We ran r²SCAN+U on a learned potential's paths on Sr migration by the vacancy mechanism in Sr3LaMn2W2O12 in P1 (charge: 2, path: the easiest that leads in all three directions) and found that its activation energy for migration in all three dimensions is 2.91 eV.
When O migration by the vacancy mechanism in Y2WO6 in P2/c (charge: -2, path: the easiest that leads in all three directions) is calculated with r²SCAN on a learned potential's paths, the activation energy for migration in all three dimensions is 1.52 eV.
We ran r²SCAN on a learned potential's paths on O vacancy diffusion in monoclinic ScNbO$_{4}$ in C2/m (ion charge: -2, path: the easiest that leads in all three directions) and found that its activation energy for migration in all three dimensions is 2.66 eV.
We ran r²SCAN on a learned potential's paths on O vacancy diffusion in orthorhombic BiInO$_{3}$ in Pna2$_{1}$ (ion charge: -2, path: the easiest that leads in all three directions) and found that its activation energy for migration in all three dimensions is 0.60 eV.